First-principles data

[PBE0-D3(BJ)/SMD//B3LYP-D4] B–O bond scission by H₃PO₄(aq) in the B(OH)₂-OSi(OH)₃ cluster model of borosilicate glass, no further explicit waters, etchant at 1 mol/L, an alternative to the lowest path found, associative path (remark: this method missed its lab check): ΔG‡ at 25 °C (maximum rise in G from the reactants or any prior minimum) = 51.8 kJ/mol
[LC-ωPBE-D3(BJ)/SMD//B3LYP-D4] wet-etch step in which H₃PO₄ cleaves the Si-O bond of Si(CH₂CH₂CF₃)(OH)₂-OSiH₃, a cluster representing a low-κ film or a silane monolayer, in aqueous solution, 3 further explicit waters, etchant at 1 mol/L, a second alternative to the lowest path found, associative path (remark: this method missed its lab check): ΔG‡ at 25 °C (maximum rise in G from the reactants or any prior minimum) = 82.2 kJ/mol
[ωB97M-V/C-PCM//B3LYP-D4] Hf–O bond cleavage in Hf(OH)₃-OHf(OH)₃ (a cluster model of HfO₂) by HF₂⁻ in aqueous solution, no further explicit waters, etchant at 1 mol/L, a path on which the metal first binds the new group (remark: this method missed its lab check; a lower path may exist; the metal has fewer neighbors than in many solids, so may react far more easily than its film; the metal may hold too few waters; with so few waters the barrier may be far off; ωB97M-V's barriers on metals are below measured ones; forms with a further bridge, which can be much lower, were left out): ΔG‡ at 25 °C (maximum rise in G from the reactants or any prior minimum) = 76.9 kJ/mol, log10 of the Eyring rate constant per bond (s⁻¹) at 25 °C and 1 M etchant = -0.7
[ωB97M-V/C-PCM//B3LYP-D4] breaking of the silicon-silicon bond in Si(SiH₃)F₂-SiH₃ (a molecular model of silicon) by the F⁻ ion in water, 4 further explicit waters, etchant at 1 mol/L, associative path (remark: this method missed its lab check): ΔG‡ at 25 °C (maximum rise in G from the reactants or any prior minimum) = 57.8 kJ/mol, log10 of the Eyring rate constant per bond (s⁻¹) at 25 °C and 1 M etchant = 2.7
[PBE0-D3(BJ)/SMD//B3LYP-D4] aqueous-phase Si–N bond cleavage of Si(SiH₃)₂(NH₂)–NHSiH₃ (Si-rich nitride cluster) by OH⁻ ion, 3 further explicit waters, etchant at 1 mol/L, associative path (remark: this method missed its lab check; ωB97M-V's Si-N barriers are far below those from measured etch rates): ΔG‡ at 25 °C (maximum rise in G from the reactants or any prior minimum) = 60.5 kJ/mol, log10 of the Eyring rate constant per bond (s⁻¹) at 25 °C and 1 M etchant = 2.2
[PBE0-D3(BJ)/SMD//B3LYP-D4] Si(OH)₃-OSi(CH₃)₃ cluster (model of a silylated oxide or low-k film) undergoing Si-O bond scission by water in aqueous solution, 3 further explicit waters, in pure water, associative path (remark: this method missed its lab check): ΔG‡ at 25 °C (maximum rise in G from the reactants or any prior minimum) = 93.9 kJ/mol, common logarithm of the transition-state theory (TST) rate per bond per second in pure water at 25 °C = -3.7
[PBE0-D3(BJ)/SMD//B3LYP-D4] the aqueous cleavage of the Si-F bond of Si(OH)3-F by OH⁻, 6 further explicit waters, etchant at 1 mol/L, associative path (remark: this method missed its lab check): ΔG‡ at 25 °C (maximum rise in G from the reactants or any prior minimum) = 59.8 kJ/mol, log10 of the Eyring rate constant per bond (s⁻¹) at 25 °C and 1 M etchant = 2.3
[ωB97M-V/C-PCM//B3LYP-D4] aqueous cleavage of the Si-O bond of SiH2(SiH3)-OH (a cluster model of silicon) by acid hydrolysis with H3O⁺, 3 further explicit waters, etchant at 1 mol/L, associative path (remark: this method missed its lab check; probably too high, as the hydronium must stay beside the bond): ΔG‡ at 25 °C (maximum rise in G from the reactants or any prior minimum) = 45.4 kJ/mol, log10 of the Eyring rate constant per bond (s⁻¹) at 25 °C and 1 M etchant = 4.8
[ωB97M-V/SMD//B3LYP-D4] cleavage of the Si–Si bond in the Si cluster model SiHF₂-SiH₃ by aqueous NH₂O⁻, 3 further explicit waters, etchant at 1 mol/L, an alternative to the lowest path found, associative path (remark: this method missed its lab check; rough, as a constrained structure stands in for a saddle): ΔG‡ at 25 °C (maximum rise in G from the reactants or any prior minimum) = 45.4 kJ/mol
[LC-ωPBE-D3(BJ)/SMD//B3LYP-D4] cleavage of the Si–C bond in Si(CH₃)(OH)₂-CH₃, a molecular model of low-k organosilicate glass, by the HF₂⁻ ion in water, 3 further explicit waters, etchant at 1 mol/L, an alternative to the lowest path found, dissociative path (remark: this method missed its lab check; rough, as a constrained structure stands in for a saddle): ΔG‡ at 25 °C (maximum rise in G from the reactants or any prior minimum) = 178.8 kJ/mol